hcp Ru(0001) / N-terminated rocksalt TiN(111) (7 atomic planes) / hcp Ru(0001), lowest layer named first, shared in-plane supercell holding 9:7:9 surface cells, peak strain 1.6%, angle between close-packed rows across the lower interface 19°, across the upper 19° by PBEsol + Landauer transport (remark: the same calculation in r2SCAN missed its lab check on sharp joins of pure metals; an idealized interface) → resistance-area product 1.83 fΩ m², 1 − T̄ (T̄ = mean electron transmission probability) 75.7 %, G/A (Landauer) 0.4133 ×10¹⁵ S/m²
reaction Ru(cymene)(tmm)* → Ru(cyclo[C(CH(CH3)2)CHCHC(CH2)CHCH])(tmm)* + H* on Ru(0001) precovered with 5.0 H per nm², 1.59 nm² cell, cymene: p-cymene, tmm: trimethylenemethane by RPBE//rev-vdW-DF2 (remark: the search may have missed a lower arrangement of the layer; any barrier to entering the layer is left out) → E_TS relative to the gas-phase reactant 1.53 eV
gas-phase reaction BCl2(OMe) → BHCl2 + HCHO by CCSD(T)//PBE0-D3(BJ) (remark: not checked against measurements) → ΔH‡ (298 K), one step 281.9 kJ/mol
monoclinic ZrO2(-111) with a bridging hydroxyl coverage of 4.5 OH/nm², reaction O-H* + Zr(NEtMe)4 → O-Zr(NEtMe)3* + HNEtMe (first ligand exchange), A = 1.33 nm² per surface cell by transition-state theory on r²SCAN+rVV10 (remark: this method missed its lab check on barriers; crowded by its periodic images) → log10 k_ads→TS (k in s⁻¹) at 100 °C 9.9, log10 k_ads→TS (k in s⁻¹) at 200 °C 10.6, log10 k_ads→TS (k in s⁻¹) at 300 °C 11.0, log10 k_ads→TS (k in s⁻¹) at 400 °C 11.3
reaction (MeCp)* + O* → cyclo[C(CH2)CHCHCHCH]* + OH* on Ir(211) by r²SCAN+rVV10//rev-vdW-DF2 (remark: not checked against measurements) → ΔE_rxn (species adsorbed separately) -0.33 eV
clean AlN(10-10), band of the scissor of NH2 bonded to Al and N (one mode per cell) at the reacting site after the step N2H4(g) → N2H3* + H* (at two bonded surface atoms (bare Al and bare N)), in-plane cell area of 1.2 nm² by rev-vdW-DF2 (remark: the product may have lower forms) → harmonic frequency ω 1581 cm⁻¹
bare Rh(111) surface, surface Rh atom (bonded to H and 9 Rh; level with the adsorbate-free surface's top heavy atom; one of 6 alike) beside reacted SiH4 (split into SiH (on Rh) and 3 × H (on Rh)), at a coverage of 1.01/nm² by r²SCAN+rVV10 (remark: other products may be lower) → rhodium–hydrogen bond length 1.88 Å, smallest bonded Rh–Rh distance 2.62 Å, longest Rh-Rh bond distance 2.74 Å
V_O with added N near the a-Al2O3/a-InGaZnO4 interface, a-InGaZnO4 side of interface 1, d = 1.5 Å by HISS (remark: one site in one model; the carrier is trapped on other atoms nearby; not checked against measurements) → N binding energy at fixed charge state q = +1 (free-atom reference, positive = bound) 3.75 eV, N binding energy at fixed charge state q = 0 (free-atom reference, positive = bound) 4.06 eV
the reaction CH2C(C)NH2* → CH2CC* + NH2* on Mo/N-terminated β-Mo2N(001) by RPBE//rev-vdW-DF2 (remark: the program warned about an electronic state) → transition-state energy relative to the adsorbed reactant 1.04 eV
formation of the SiF3⁺/O⁻ ion pair in electron collisions with free SiF3O molecules by r²SCAN-D4//ωB97X-D3(BJ) (remark: not checked against measurements) → thermodynamic energy threshold E_thr at 0 K 12.69 eV
the reaction HCN* → CH* + N* on Si-terminated PtSi(011) (axes b < a < c) by harmonic transition-state theory on rev-vdW-DF2 (remark: this method missed its lab check on barriers; the surface itself rearranges; a much lower path may exist) → log₁₀ of the forward rate constant k_f (s⁻¹) at 200 °C -9.4, log₁₀ of the forward rate constant k_f (s⁻¹) at 300 °C -5.6, log₁₀ of the forward rate constant k_f (s⁻¹) at 400 °C -2.9, log10 of the reactive sticking probability at 300 °C -12.6
Si4O5N2 layer on the (001) surface of silicon, Si atom (bonded to 1 F at 1.60 Å, 1 O at 1.62 Å and 2 N at 1.70 to 1.77 Å; bonded to the added F; 4.1 Å into the amorphous Si4O5N2 from the interface) at a Si dangling bond (backed by two N and one O) with added F (charge 0; 4.1 Å into the amorphous Si4O5N2 from the interface) in a stack by PBEsol ΔSCF on HSE06 geometries (remark: atoms' shifts narrowly missed their lab check; one small model of the interface; the frozen core made Si's shifts 12% too large in test molecules) → ΔE_B(Si 2p) relative to the same atom in the defect-free system 0.95 eV, Si 2p chemical shift due to initial-state effects, relative to the same atom in the defect-free system 0.78 eV, final-state relaxation contribution to the Si 2p BE shift vs. the same atom with no defect 0.17 eV